formula; case; method; remark; net s spin on the atom (in its PAW sphere) [electrons]; net p spin on the atom (in its PAW sphere) [electrons]; net d spin on the atom (in its PAW sphere) [electrons]
melt-quenched amorphous InGaZnO4 (quench rate 270 K/ps); "Zn atom (neighbours O at 2.01, 2.06, 2.07, 2.10 and 2.46 Å; nearest metal In at 3.05 Å; 1.76 Å from the defect) at an O vacancy (charge +1; the missing O was bonded to 2 In and 2 Zn; nearest metals Zn at 1.8 Å, In at 2.0 Å, Zn at 2.1 Å, In at 2.4 Å and Ga at 3.4 Å)"; r²SCAN; "a learned potential made the glass; it may ionize in a larger cell; this form is never the stable one in HSE06"; 0.015; 0.011; 0.010